Formula & Symmetry & Method & Remark & Wavenumber of the lowest-lying optical phonon at the Brillouin zone centre (negative if imaginary) [cm^-1] \\
\hline
YRhPdZn & No. 216 & DFT-PBEsol & - & 122.3 \\
ZrTa2WC4 & I-4m2 & PET-MAD-S 1.6 (machine-learned potential) & - & 45.60 \\
Cs$_{2}$Cd$_{2}$SnTe$_{4}$ & No. 12 & SevenNet-l3i5 (machine-learned potential) & - & -32.60 \\
HfTi4C2N3 & I4mm & SevenNet-l3i5 (machine-learned potential) & - & 110.2 \\
NbPd & No. 12 & PET-MAD-S 1.6 (machine-learned potential) & - & 108.5 \\
In$_{5}$P$_{2}$As$_{2}$Sb & No. 8 & DFT-PBEsol & - & 38.71 \\
CaLa$_{2}$Zn & No. 99 & DFT-PBEsol & - & 62.40 \\
Hf$_{4}$InC$_{2}$As & No. 187 & PET-MAD-S 1.6 (machine-learned potential) & - & 57.88 \\
MnFe$_{4}$Co & No. 156 & DFT-r2SCAN & - & 105.8 \\
KTlSe$_{3}$ & No. 36 & PET-MAD-S 1.6+D3(BJ) (machine-learned potential) & - & 30.79 \\
Mn$_{2}$HfWO$_{8}$ & No. 65 & DFT-PBEsol & not the ground state & 51.67 \\
MgPd$_{2}$Ag$_{6}$ & No. 12 & MACE-MPA-0 (machine-learned potential) & - & 82.78 \\
SrMgHfPt$_{2}$ & No. 119 & DFT-PBEsol & - & 93.43 \\
TiTa$_{8}$ & No. 139 & PET-MAD-S 1.6 (machine-learned potential) & - & 56.12 \\
InAlBP3 & P3m1 & PET-OMAD-S (machine-learned potential) & - & 40.54 \\
Y$_{2}$CoAg & No. 123 & DFT-PBEsol & - & 87.57 \\